DFT-HSE06 gives SnB2VO6 (R-3) (-0.8% uniaxial strain along [0001]) (remark: doubtful: the k-points may have missed a band edge, or a crossing of bands) a calculated bandgap energy of 2.15 eV. DD-RSH-CAM gives triclinic C6H10N4O (P-1, triclinic) (under 0.5 GPa) a calculated bandgap energy of 7.43 eV.